[r2SCAN] α-Al2O3 (R-3c, rhombohedral), Hf(Al)–Cl(O) center (remark: Cl_O–Hf_Al(0) is lower with its parts further apart; Cl_O–Hf_Al(-1) is lower with its parts further apart): metastable charge-state transition level (0/1-) referenced to the VBM = 6.80 eV
[HSE06] rhombohedral perovskite LaAlO3, V(Al)–N(O) center (remark: the host may rearrange around N_O–v_Al(+4)): metastable charge-state transition level (4+/3+) referenced to the VBM = 1.99 eV, metastable charge-state transition level (4+/3+) under the CBM = 3.48 eV